Computed values

Within DD-PBE0, substitutional Cl at the O site in a-InGaZnO with In:Ga:Zn = 1:4:1 (remark: a learned potential made the glass; not checked against measurements; a lower hop is often missed; one hop doesn't show how mobile it is) is found to have a standard deviation across sites of the lowest single-hop activation energy of Cl, charge +1 of 0.37 eV.
Within HSE06 (relaxed in HSE06), H interstitial in an amorphous In-W mixed oxide (In:W = 5:1 by moles of metal) (remark: a learned potential made the glass; not checked against measurements) is found to have a σ$_{sites}$ of the minimum single-hop proton hopping barrier to another O, q = +1 of 0.35 eV.